compound & space group & system & method & remark & result \\
\hline
NbFe$_{2}$Te$_{3}$ & P2$_{1}$/m & 2D sheet, 2L & PBEsol+DMFT & - & largest paramagnetic-state d-shell local moment at long times 2.354 μ_B; max. instantaneous d moment 2.621 μ_B \\
Nb8Ge & Fmmm & (100) surface, 9.2 Å film & HISS & doubtful: it includes the strain energy of another functional's geometry & surface energy per unit area 2.32 J m-2 \\
Mg$_{6}$AuBi$_{2}$ (10-10) surface & P-62m & 13.2 Å thin film & HISS & - & calculated bandgap energy 0.00 eV \\
Ca$_{2}$Au$_{2}$PSb (11-20) surface & P3m1 & 8.9 Å thin film & DFT-HSE06 & doubtful: it includes the strain energy of another functional's geometry & surface energy per unit area 0.63 J m-2 \\
HfNbAg & - & (100) film, about 8 Å thick, with Li for the outermost Ag & vdW-DF-cx & - & calculated bandgap energy 0.00 eV \\
Ru3Ni & P-6m2 & - & DFT-r2SCAN & - & density of states within about 0.2 eV of the Fermi energy 0.918 states/eV per atom; Fermi velocity averaged over the Fermi surface 4.230 10⁵ m/s \\
Fe$_{3}$Al$_{4}$ (100) surface & I4/mmm & 4.5 Å thin film & LDA+SOC & doubtful: it includes the strain energy of another functional's geometry & surface energy per unit area 2.62 J m-2 \\
PuWC$_{2}$ & Pnma & neutral vacancy on the Pu sublattice, 32 atoms/cell & DFT-PBEsol & doubtful: differences from other cells or methods may come from unequal k-meshes, smearings or other settings & largest local spin magnetic moment μ$_{spin}$ 3.633 μ_B \\
rhombohedral Mn$_{5}$Al$_{8}$ & - & - & PBEsol+DMFT & - & largest paramagnetic-state d-shell local moment at long times 2.330 μ_B; max. instantaneous d moment 2.860 μ_B \\
MgCu2O3 & Pmmn & Na substituting for Cu, 25% Na & DFT (LDA) & - & density of states within about 0.4 eV of the Fermi energy 0.323 states/eV per atom \\
Nb3In & Pm-3n & Hf substituting for In, 1 in 8 & DFT-HSE06 & - & density of states within about 0.4 eV of the Fermi energy 0.914 states/eV per atom \\
Ti & P6/mmm & Bi substituting for Ti (11-fold site), 1 in 36 & vdW-DF-cx & - & density of states within about 0.4 eV of the Fermi energy 1.253 states/eV per atom \\
In$_{2}$Al$_{3}$As$_{5}$ (010) surface & Cm & 4.1 Å thin film & mBEEF & doubtful: it includes the strain energy of another functional's geometry & surface energy per unit area 0.54 J m-2 \\
CaRuC & P4/nmm & - & DFT-r2SCAN & doubtful & stiffness matrix element C11 171.1 GPa; stiffness matrix element C12 70.63 GPa; ν (Hill average) 0.241 \\
La2Nb2O5S2 & I4/mmm & neutral S vacancy, 33-atom cell & DFT-HSE06 & - & density of states within about 0.4 eV of the Fermi energy 0.256 states/eV per atom \\
Ir$_{2}$Ni$_{4}$In$_{2}$C & P4/mmm & - & r2SCAN+rVV10 & doubtful: the average over energy may be far from the value at the Fermi level itself, and can even change the other way & density of states within about 0.4 eV of the Fermi energy 0.469 states/eV per atom \\
UCu$_{5}$ & F-43m & neutral vacancy on the U sublattice, 24 atoms/cell & DFT-PBEsol & - & average outward displacement of the defect's nearest neighbors -0.034 angstrom; largest displacement of a host atom 0.045 angstrom \\
AuSb (100) surface & Pnma & 12.3 Å thin film & optB86b-vdW & doubtful: it includes the strain energy of another functional's geometry & surface energy per unit area 0.85 J m-2 \\
Hf$_{2}$Au$_{3}$ (100) surface & P4/nmm & 5.3 Å thin film & TM & - & workfunction 4.12 eV \\
InGaAl4P6 & P3m1 & neutral Al vacancy (site 2 of 4), 36-atom cell, from the pure elements & DFT-r2SCAN & - & formation energy E$_{f}$ 5.44 eV \\
Cs2SbOF5 & I4mm & (100) surface, 12.6 Å film & HISS & - & calculated bandgap energy 5.98 eV \\
LaNbPO & P4/nmm & substitutional N on the O site, 1 out of 8 & DFT-HSE06 & - & density of states within about 0.4 eV of the Fermi energy 0.307 states/eV per atom \\
Ni$_{4}$SnSiO$_{8}$ & F-43m & - & TM & - & magnetic moment per atom 0.57 μB/atom \\
MoAl$_{5}$ & R-3c & substitutional Bi on the Al site (next to 10 Al and 2 Mo), doped with 10% bismuth & DFT-HSE06 & - & density of states within about 0.4 eV of the Fermi energy 0.341 states/eV per atom \\